Simulation summary

AlTi [P4/mmm], He trapped at a vacancy of Ti, 4 Ti and 8 Al around the helium atom by r²SCAN (remark: run without spin, though r2SCAN would give the crystal moments) → smallest ħω of the three localized He modes in a rigid host lattice 42 meV, He LVM energy (middle of 3 modes, fixed host) 42 meV, highest of the three localised-mode energies of helium (frozen host) 49 meV
WN [Pm-3m], He in an interstitial position, He at its preferred site, with 6 N in its coordination shell by r²SCAN → smallest ħω of the three localized He modes in a rigid host lattice 88 meV, He LVM energy (middle of 3 modes, fixed host) 88 meV, highest of the three localised-mode energies of helium (frozen host) 88 meV